When the reaction Mo(CO)6 → Mo(CO)5* + CO at a full inhibitor layer of pivalic acid (bound by tBuCOOH + OH* → C5H9O2* + H2O; 2.8 per nm²), less one molecule per cell, on OH-terminated amorphous SiO2 (4.1 OH nm⁻²) (A = 1.45 nm², P = 10 Pa) is calculated with transition-state theory on HSE06-D3(BJ)//r²SCAN+rVV10 (remark: not checked against measurements; one patch of a glass that a learned potential made; the slab has a lower form; with estimated vibrations), the log10 of the rate constant of the reaction from the adsorbed state in s⁻¹ (250 °C) is -0.4.